Computed values

crystal & space group & case & theory & strong-absorption edge at α = 10 × 10⁴ cm⁻¹ [eV] & reflectance at 589 nm [%] & refractive index at a wavelength of 589 nm & optical constant k at λ = 589 nm & refractive index at a wavelength of 193 nm & optical constant k at λ = 193 nm & experiment \\
\hline
Ga$_2$Al$_2$NAs$_3$ & No. 115 & +2.25% biaxial strain in the (001) plane, other dimensions held & DFT (r2SCAN) & 1.754 & 30.45 & 3.302 & 0.695 & 1.587 & 2.731 & - \\
LaAlSe$_2$ & No. 8 & at 3 GPa & r2SCAN0 & 2.464 & 33.17 & 3.712 & 0.120 & 2.743 & 2.092 & - \\
ordered SrHf$_{0.5}$Ti$_{0.5}$O$_3$ & No. 123 & - & GW (G₀W₀@r2SCAN) & 4.941 & 12.25 & 2.077 & 0.000 & 1.864 & 0.858 & - \\
perovskite YScO$_3$ & - & -1% uniaxial strain along [001] & hybrid DFT (HSE06) & 6.668 & 11.22 & 2.007 & 0.000 & 2.671 & 0.017 & - \\
NaP$_3$ & No. 12 & - & DFT (PBEsol) & 0.650 & 61.02 & 1.774 & 3.242 & 1.619 & 1.083 & - \\
HgZn5S5Se & P3m1 & - & AM05 & 2.952 & 22.96 & 2.818 & 0.232 & 2.507 & 1.860 & - \\
cubic perovskite KCdF$_3$ & - & - & MS-B86bl & 5.463 & 3.757 & 1.481 & 0.000 & 1.711 & 0.404 & KCdF3 (Pnma): refractive index 1.46 (at 589 nm) \\
Sn3GeO8 & Immm & -2.4% biaxial strain in the (001) plane & hybrid DFT (HSE06) & 5.660 & 8.961 & 1.855 & 0.000 & 2.056 & 0.209 & - \\
AgSc$_2$AlO$_5$ & No. 156 & - & B3LYP & 3.088 & 13.78 & 2.180 & 0.037 & 2.262 & 0.351 & - \\
Pb$_4$O$_2$TeSe & No. 38 & - & hybrid DFT (HSE06) & 1.842 & 45.83 & 4.569 & 1.650 & 1.105 & 1.953 & - \\
BaSc$_4$O$_7$ & No. 59 & - & PBE0 & 6.915 & 8.910 & 1.851 & 0.000 & 2.328 & 0.000 & - \\
Mg$_6$Cd$_2$Zn$_4$Te$_3$Se$_9$ & No. 6 & - & hybrid DFT (HSE06) & 3.512 & 20.08 & 2.623 & 0.058 & 2.528 & 2.076 & - \\
ordered CuBS$_{1.5}$Se$_{0.5}$ & No. 7 & +3% uniaxial strain along [100] & mBJ & 3.095 & 24.36 & 2.949 & 0.000 & 2.675 & 1.001 & - \\
Rb$_2$ZrClBr$_5$ & No. 107 & - & hybrid DFT (HSE06) & 4.287 & 9.008 & 1.858 & 0.000 & 2.053 & 0.191 & - \\
InZnI$_3$ & No. 12 & - & AK13 & 4.054 & 13.52 & 2.163 & 0.000 & 1.211 & 1.361 & - \\
Si$_2$PN$_3$ & No. 4 & on the lattice of Ge2PN3 & DFT (r2SCAN) & 2.710 & 25.43 & 3.035 & 0.001 & 2.124 & 1.480 & - \\